Calculated properties

At the DFT-PBE level, PbGe [P63/mmc] (at 4.5 GPa) (remark: doubtful) shows a lattice constant c of 7.671 Å.
According to DFT-PBE, Ga1 In1 N2 [P3m1, trigonal] (at 8 GPa) has a change in volume of -4.947 %.